Computed values

Compound	Space group	Theory	Maximum local spin moment [Bohr magnetons]
Ca4Cr6ReO16	C2	DFT-r2SCAN	3.560